Calculations on the rutile vanadium dioxide(101) surface (9.5 Å film) with GGA-PBEsol yield a surface energy σ of 1.0 J/m2.
Calculations on the (100) surface plane of calcium platinum oxide (Ca2PtO4) (Pbam) (8.6 Å film) with r2SCAN+rVV10 yield a surface energy σ of 2.2 J/m2.
With r2SCAN+D3(BJ)-ATM, we obtain for the As2 Ga3 In2 N3(010) surface (Cm) (3.6 Å film) a surface energy σ of 0.6 J/m2.
Calculations on the half-Heusler YbPdBi(110) surface (11.7 Å film) with BLYP (remark: doubtful: it includes the strain energy of another functional's geometry) yield a surface energy σ of 0.4 J/m2.
Calculations on the molybdenum diphosphide(100) surface (Cmc21) (6.2 Å film) with LDA (remark: doubtful: it includes the strain energy of another functional's geometry) yield a surface energy σ of 2.7 J/m2.
With LDA (VWN), we obtain for the (10-10) surface plane of Ta-Nb compound Ta2Nb (P-3m1) (4.0 Å film) (remark: doubtful: it includes the strain energy of another functional's geometry) a surface energy σ of 3.0 J/m2.
With GGA-PBEsol, we obtain for the (110) surface plane of Fe-Co compound Fe6Co (I4/mmm) (9.9 Å film) a surface energy σ of 2.9 J/m2.
With LDA, we obtain for the (010) surface of K2PdS2 (Cmc21) (11.5 Å film) (remark: doubtful: it includes the strain energy of another functional's geometry) a surface energy σ of 0.6 J/m2.